[PBEsol] orthorhombic TiWCoPt [Pmmm, #47], Pb-on-Pt substitution, 1-in-8 replacement: DOS near EF (about ±0.4 eV) = 0.874 states/eV per atom
[HSE06] HfTi7C2N2 [Pmm2], neutral Ti vacancy (site 2 of 5), 36-atom cell: DOS near EF (about ±0.4 eV) = 0.437 states/eV per atom
[r²SCAN] trigonal Hf₃ZrN₂ [P3̄m1, #164], F-on-N substitution (next to 6 Hf), 1-in-12 replacement: DOS near EF (about ±0.4 eV) = 0.566 states/eV per atom
[HSE06] hexagonal CaCu₂Zn₃ [P6/mmm, #191], Ta-on-Ca substitution, 1-in-6 replacement: DOS near EF (about ±0.4 eV) = 0.346 states/eV per atom
[r²SCAN] monoclinic NbW₃S₄Te₄ [Pm, #6]: DOS near EF (about ±0.4 eV) = 0.372 states/eV per atom
[PBEsol] rhombohedral Zr₂Fe₃Ni [R3̄m, #166], neutral Fe-on-Zr antisite, 24-atom simulation cell (remark: not the ground state): DOS near EF (about ±0.4 eV) = 1.127 states/eV per atom, degree of spin polarisation around EF = -22.56 %, largest single-site spin moment (m_max) = 2.512 μ_B
[r²SCAN] orthorhombic ScPtGa [Pnma, #62], Ta-on-Sc substitution, 1-in-8 replacement: DOS near EF (about ±0.4 eV) = 0.463 states/eV per atom
[HSE06] rhombohedral TiNb₂Mo₄Al [R3̄m, #166]: DOS near EF (about ±0.4 eV) = 0.745 states/eV per atom
[PBEsol] PdPt6 [C2/m]: DOS near EF (about ±0.4 eV) = 1.528 states/eV per atom
[r²SCAN] MgZr6N [P-1], neutral Mg-on-Zr antisite (12-fold site), 24-atom cell: DOS near EF (about ±0.4 eV) = 0.882 states/eV per atom
[rSCAN] monoclinic Ti₂B [C2/m, #12]: DOS near EF (about ±0.4 eV) = 0.707 states/eV per atom
[SOGGA11] BaAl2Ge2 [Fmmm] (remark: doubtful: it relaxed to a cell whose proportions differ from the given one's by over 8%): DOS near EF (about ±0.4 eV) = 0.243 states/eV per atom
[r²SCAN] rhombohedral Mg₄Ta₃MnN₈ [R3̄m, #166], neutral Mg-on-Ta antisite, 32-atom simulation cell: DOS near EF (about ±0.4 eV) = 0.179 states/eV per atom, degree of spin polarisation around EF = 40.20 %, total magnetization of the cell = 7.776 μ_B, largest single-site spin moment (m_max) = 3.915 μ_B
[r²SCAN+D3(BJ)-ATM] cubic LaTa₄O₁₂ [Im3̄m, #229]: DOS near EF (about ±0.4 eV) = 0.377 states/eV per atom
[r²SCAN] triclinic La₃Rh₂In₃ [P1̄, #2], neutral missing Rh atom, 32-atom simulation cell: DOS near EF (about ±0.4 eV) = 0.576 states/eV per atom
[r²SCAN] monoclinic Nb₅V [C2/m, #12], Mo-on-Nb substitution (site 3 of 3), 1-in-20 replacement: DOS near EF (about ±0.4 eV) = 1.336 states/eV per atom
[r²SCAN] hexagonal CaPtAs [P6̄m2, #187], neutral missing Ca atom, 24-atom simulation cell (remark: doubtful): DOS near EF (about ±0.4 eV) = 0.431 states/eV per atom
[r²SCAN] AgBi3Te4 [I4/mmm]: DOS near EF (about ±0.4 eV) = 0.484 states/eV per atom
[rMS-RPBEl] orthorhombic Ag₃SiTe₄ [Pmn2₁, #31]: DOS near EF (about ±0.4 eV) = 0.479 states/eV per atom
[r²SCAN] hexagonal Pd₆InSb [P6̄m2, #187], neutral interstitial N, 24-atom simulation cell: DOS near EF (about ±0.4 eV) = 0.400 states/eV per atom
[HSEsol] Sr2Zn4GeSi3 [P-4m2], neutral H interstitial, 30-atom cell: DOS near EF (about ±0.4 eV) = 0.148 states/eV per atom
[HISS] tetragonal Hf₂PdNi₃Al₂ [P4̄m2, #115], neutral Pd-on-Ni antisite (site 1 of 3), 32-atom simulation cell: DOS near EF (about ±0.4 eV) = 0.436 states/eV per atom
[r²SCAN] hexagonal IrCo₆Pt [P6̄m2, #187], neutral Pt-on-Co antisite (site 1 of 2), 24-atom simulation cell: DOS near EF (about ±0.4 eV) = 0.747 states/eV per atom, degree of spin polarisation around EF = -51.82 %, total magnetization of the cell = 36 μ_B, largest single-site spin moment (m_max) = 2.022 μ_B
[vdW-DF3-opt1] orthorhombic W₂Mo₄RuIr [Pmmm, #47]: DOS near EF (about ±0.4 eV) = 1.060 states/eV per atom